{"compound": "bare rutile GeO2(110)", "system": "etch step Cl2(g) → Cl (on 1 Ge) + Cl (on 1 O) (Cl2 breaking its Cl-Cl bond), 1.07 nm² cell", "method": "r2SCAN+rVV10", "remark": "sensitive to the slab's thickness", "TS bond distance of the Cl–Cl bond cleaved in the reaction [Å]": 2.42, "lower bound for the imaginary wavenumber at the transition state [cm-1]": 225}
{"compound": "Cl-Si(100) surface (2×1, 1 Cl on each dimer atom)", "system": "etch step Cl2(g) → Cl (held as an anion, near the surface but with no covalent bond to it) + Cl (on the site's own Si and its neighbour Si), with the surface's Si-Si parted (the first reaction of Cl2 near the Si-Ge back bond of (*Ge)(*Si)(*SiCl)SiCl; Ge in place of one of the site's Si neighbours), in-plane cell area of 1.18 nm²", "method": "r2SCAN+rVV10", "TS bond distance of the Cl–Cl bond cleaved in the reaction [Å]": 2.12}